Simulation summary

r2SCAN gives rhombohedral zinc hafnium oxide ZnHfO₃ in R-3c a magnetic moment of 0.0 Bohr magnetons per atom.

r2SCAN gives orthorhombic cobalt beryllium boride Co₂BeB₂ in Cmmm a magnetic moment of 0.0 Bohr magnetons per atom.

rev-vdW-DF2 predicts that Dy2Ge6O2Se7 in P-3m1 (remark: 4f moments left out) has a magnetic moment of 0.0 Bohr magnetons per atom.

r2SCAN+U predicts that tetragonal beryllium vanadium oxide BeV₂O₄ in I4₁/a has a magnetic moment of 0.0 Bohr magnetons per atom.